First-principles data

Compound; Case; Method; Remark; Result
gas-phase reaction Hf(N(CH3)2)3Cp + SiH(NH2)3 → HfH(N(CH3)2)3 + Si(NH2)3(cyclo[CHCHCHCHCH]); "second reactant: a molecular model of a hydride on nitride; surface modeled: silicon nitride"; PBE0-D3(BJ)//ωB97X-D3(BJ); not checked against measurements; reaction enthalpy at 298 K 144.5 kJ/mol
ligand-exchange pathway from PtF6 + SiH2Cl2 to PtClF5 + SiH2ClF in the gas phase; -; PW6B95-D3(BJ)//ωB97X-D3(BJ); "not checked against measurements; strong spin-orbit coupling is left out"; reaction enthalpy at 298 K -128.4 kJ/mol
the gas-phase protolysis Ir(cod)Cp + HCl → Ir(cod)Cl + CpH; cod: 1,5-cyclooctadiene; PBE0-D3(BJ)//ωB97X-D3(BJ); the same calculation in ωB97M-V missed its lab check on transition metals' reaction enthalpies; reaction enthalpy at 298 K 100.7 kJ/mol
gas-phase protonolysis SiH3N(CH3)2 + CH3SH → SiH2(N(CH3)2)(SCH3) + H2; -; CCSD(T)//ωB97X-D3(BJ); -; reaction enthalpy at 298 K -57.5 kJ/mol
gas-phase abstraction Ir(acac)(cod) + CH3 → Ir(CH3C(O)CHC(CH2)O)(cod) + CH4; acac: acetylacetonate, cod: 1,5-cyclooctadiene; ωB97M-V//ωB97X-D3(BJ); this method missed its lab check on transition metals' reaction enthalpies; "reaction enthalpy at 298 K -44.1 kJ/mol; Gibbs energy of reaction at 100 °C and 1 bar -41.6 kJ/mol; Gibbs energy of reaction at 200 °C and 1 bar -41.1 kJ/mol; Gibbs energy of reaction at 300 °C and 1 bar -40.6 kJ/mol; Gibbs energy of reaction at 400 °C and 1 bar -40.0 kJ/mol"
the gas-phase protolysis Ga(CH3)2I + HI → Ga(CH3)I2 + CH4; -; r2SCAN-D4//ωB97X-D3(BJ); -; reaction enthalpy at 298 K -139.9 kJ/mol
gas-phase reaction ScCl2F + HF → ScClF2 + HCl; -; r2SCAN-D4//ωB97X-D3(BJ); the same calculation in ωB97M-V missed its lab check on transition metals' reaction enthalpies; reaction enthalpy at 298 K -20.2 kJ/mol
gas-phase reaction PtCl2(CO)2 + HBr → PtBrCl(CO)2 + HCl; -; ωB97M-V//ωB97X-D3(BJ); this method missed its lab check on transition metals' reaction enthalpies; "reaction enthalpy at 298 K -20.7 kJ/mol; Gibbs energy of reaction at 100 °C and 1 bar -22.0 kJ/mol; Gibbs energy of reaction at 200 °C and 1 bar -22.2 kJ/mol; Gibbs energy of reaction at 300 °C and 1 bar -22.3 kJ/mol; Gibbs energy of reaction at 400 °C and 1 bar -22.5 kJ/mol"
gas-phase protolysis Ti(N(CH3)2)3Cp + CH3OH → Ti(N(CH3)2)3(CH3O) + CpH; -; r2SCAN-D4//ωB97X-D3(BJ); the same calculation in ωB97M-V missed its lab check on transition metals' reaction enthalpies; reaction enthalpy at 298 K -13.1 kJ/mol
homogeneous gas reaction Ga(CH3)3 + GeH2 → Ga(GeH2CH3)(CH3)2 (bond insertion); -; ωB97M-V//ωB97X-D3(BJ); -; "reaction enthalpy at 298 K -177.4 kJ/mol; Gibbs energy of reaction at 100 °C and 1 bar -123.7 kJ/mol; Gibbs energy of reaction at 200 °C and 1 bar -108.9 kJ/mol; Gibbs energy of reaction at 300 °C and 1 bar -94.1 kJ/mol; Gibbs energy of reaction at 400 °C and 1 bar -79.5 kJ/mol"
gas-phase oxidative addition Ir(MeC(NMe)2)(CO)2 + SiH2Cl2 → Ir(MeC(NMe)2)(SiH2Cl)Cl(CO)2; Me-amd: N,N'-dimethylacetamidinate; r2SCAN-D4//ωB97X-D3(BJ); "the same calculation in ωB97M-V missed its lab check on transition metals' reaction enthalpies; the path may end in a higher isomer of the product"; reaction enthalpy at 298 K -42.3 kJ/mol
gas-phase ligand exchange Ti(N(CH3)2)3Cp + AlCl3 → Ti(N(CH3)2)3Cl + AlCpCl2; -; PBE0-D3(BJ)//ωB97X-D3(BJ); not checked against measurements; reaction enthalpy at 298 K -11.2 kJ/mol
gas-phase oxidative addition NbHCp2 + SiH4 → NbH2(SiH3)Cp2; -; ωB97M-V//ωB97X-D3(BJ); this method missed its lab check on transition metals' reaction enthalpies; "reaction enthalpy at 298 K -114.3 kJ/mol; Gibbs energy of reaction at 100 °C and 1 bar -48.4 kJ/mol; Gibbs energy of reaction at 200 °C and 1 bar -31.0 kJ/mol; Gibbs energy of reaction at 300 °C and 1 bar -13.8 kJ/mol; Gibbs energy of reaction at 400 °C and 1 bar 3.1 kJ/mol"
ligand-exchange pathway from WOF4 + SiH2I2 to WOF3I + SiH2FI in the gas phase; -; PW6B95-D3(BJ)//ωB97X-D3(BJ); not checked against measurements; reaction enthalpy at 298 K -19.1 kJ/mol
gas-phase reaction YCl3 + N2H4 → Y(NH2NH)Cl2 + HCl; -; ωB97M-V//ωB97X-D3(BJ); this method missed its lab check on transition metals' reaction enthalpies; "reaction enthalpy at 298 K 44.8 kJ/mol; Gibbs energy of reaction at 100 °C and 1 bar 49.2 kJ/mol; Gibbs energy of reaction at 200 °C and 1 bar 50.2 kJ/mol; Gibbs energy of reaction at 300 °C and 1 bar 51.0 kJ/mol; Gibbs energy of reaction at 400 °C and 1 bar 51.6 kJ/mol"
ligand-exchange pathway from WBr5 + GeH4 to WHBr4 + GeH3Br in the gas phase; -; ωB97M-V//ωB97X-D3(BJ); "not checked against measurements; strong spin-orbit coupling is left out"; "reaction enthalpy at 298 K -3.5 kJ/mol; Gibbs energy of reaction at 100 °C and 1 bar -12.9 kJ/mol; Gibbs energy of reaction at 200 °C and 1 bar -15.3 kJ/mol; Gibbs energy of reaction at 300 °C and 1 bar -17.6 kJ/mol; Gibbs energy of reaction at 400 °C and 1 bar -19.9 kJ/mol"
the gas-phase protolysis TaBr5 + CH3CH(CH3)OH → Ta(CH3CH(CH3)O)Br4 + HBr; -; PBE0-D3(BJ)//ωB97X-D3(BJ); the same calculation in ωB97M-V missed its lab check on transition metals' reaction enthalpies; reaction enthalpy at 298 K -42.0 kJ/mol
ligand-exchange pathway from W(CH3)6 + BH3 to WH(CH3)5 + BH2CH3 in the gas phase; -; PBE0-D3(BJ)//ωB97X-D3(BJ); not checked against measurements; reaction enthalpy at 298 K -67.2 kJ/mol
ligand-exchange pathway from GeH2(CH2CH3)2 + Zn(C2H5)2 to GeH(CH2CH3)3 + ZnH(C2H5) in the gas phase; -; PW6B95-D3(BJ)//ωB97X-D3(BJ); not checked against measurements; reaction enthalpy at 298 K -12.1 kJ/mol
gas-phase reaction Zn(C2H5)2 → Zn(C2H5) + C2H5; -; ωB97M(2)//PBE0-D3(BJ); not checked against measurements; reaction enthalpy at 298 K 283.2 kJ/mol
gas-phase protolysis Co(EtCp)2 + HI → Co(EtCp)I + EtCpH; EtCpH: 1-ethylcyclopentadiene; PBE0-D3(BJ)//ωB97X-D3(BJ); the same calculation in ωB97M-V missed its lab check on transition metals' reaction enthalpies; reaction enthalpy at 298 K -26.1 kJ/mol
the gas-phase protolysis HfCl4 + (CH3)3CNH2 → Hf((CH3)3CNH)Cl3 + HCl; -; PW6B95-D3(BJ)//ωB97X-D3(BJ); the same calculation in ωB97M-V missed its lab check on transition metals' reaction enthalpies; reaction enthalpy at 298 K 62.4 kJ/mol
gas-phase oxidative addition Ru(chd)(CO)2 + H2S → RuH(chd)(SH)(CO)2; chd: 1,3-cyclohexadiene; r2SCAN-D4//ωB97X-D3(BJ); "the same calculation in ωB97M-V missed its lab check on transition metals' reaction enthalpies; a species has a lower, rearranged form; the path may end in a higher isomer of the product"; reaction enthalpy at 298 K -74.1 kJ/mol
gas-phase ligand exchange NbH3Cp2 + Al(CH3)3 → NbH3(CH3)Cp + Al(CH3)2Cp; -; PBE0-D3(BJ)//ωB97X-D3(BJ); not checked against measurements; reaction enthalpy at 298 K 215.8 kJ/mol